{"formula": "La2PdGa10", "sg": "I4/mmm", "case": "(116) surface, ending in Ga over 3 Ga", "xc": "r2SCAN meta-GGA", "vacuum work function [eV]": 4.15}
{"formula": "(100)-oriented orthorhombic Sc4TeS2 surface", "sg": "Cmcm, #63", "case": "outermost layer Sc4TeS2, subsurface Sc4TeS2", "xc": "r2SCAN meta-GGA", "vacuum work function [eV]": 3.16}
{"formula": "(0001)-oriented trigonal Ta6CN2 surface", "sg": "P-31m, #162", "case": "outermost layer 2 N, subsurface 3 Ta", "xc": "r2SCAN meta-GGA", "vacuum work function [eV]": 5.00}
{"formula": "(100)-oriented monoclinic Y5Si4 surface", "sg": "P21/c, #14", "case": "outermost layer Si, subsurface Y and Y", "xc": "r2SCAN meta-GGA", "vacuum work function [eV]": 4.53}
{"formula": "La2RhAu", "sg": "Amm2", "case": "(111) surface, ending in Rh over La", "xc": "r2SCAN meta-GGA", "vacuum work function [eV]": 2.78}
{"formula": "(110)-oriented cubic Co4MgSc surface", "sg": "F-43m, #216", "case": "outermost layer half a layer of Co, subsurface ScMgCo2", "xc": "r2SCAN meta-GGA", "vacuum work function [eV]": 3.97}
{"formula": "YGa", "sg": "Cmcm", "case": "(110) surface, ending in Y over Ga", "xc": "r2SCAN meta-GGA", "vacuum work function [eV]": 2.28}
{"formula": "(10-11)-oriented hexagonal Al3NiNb2 surface", "sg": "P63/mmc, #194", "case": "outermost layer half a layer of Ni, subsurface 2 Al", "xc": "r2SCAN meta-GGA", "vacuum work function [eV]": 4.39}
{"formula": "(0001)-oriented rhombohedral SnNi2BiO6 surface", "sg": "R3, #146", "case": "outermost layer Ni, subsurface 3 O and Sn", "xc": "r2SCAN meta-GGA", "vacuum work function [eV]": 5.70}
{"formula": "Nb3Ru5B2", "sg": "P4/mbm", "case": "(210) surface, ending in Nb over Nb and NbRu3", "xc": "r2SCAN meta-GGA", "vacuum work function [eV]": 4.40}
{"formula": "(110)-oriented tetragonal CuNb4Si surface", "sg": "P4/mcc, #124", "case": "outermost layer Nb, subsurface CuSi", "xc": "r2SCAN meta-GGA", "vacuum work function [eV]": 3.80}
{"formula": "(10-10)-oriented hexagonal CuTmSi surface", "sg": "P63/mmc, #194", "case": "outermost layer CuSi, subsurface 2 Tm", "xc": "r2SCAN meta-GGA", "vacuum work function [eV]": 4.35}